* a-HfO2 slab with 6.7 surface OH per nm², reaction MoO2Cl2 → MoO2Cl* + Cl* at a full inhibitor layer of butylphosphonic acid (bound by BuPO3H2 + OH* → PC4H10O3* + H2O; 3.3 per nm²), at a gas pressure of 10 Pa, in a 1.19 nm² simulation cell: transition-state theory on ωB97M-V//r2SCAN+rVV10 (remark: not checked against measurements; an unconfirmed saddle; one patch of a glass that a learned potential made; the product can fall back, so it assumes a further step that takes 1 s; with estimated vibrations) common logarithm of the net per-site reaction rate in s⁻¹ at 250 °C, competition from other reactions ignored -4.6, common logarithm of the net per-site reaction rate in s⁻¹ at 400 °C, competition from other reactions ignored -6.7, common logarithm of the net per-site reaction rate in s⁻¹ at 550 °C, competition from other reactions ignored -7.9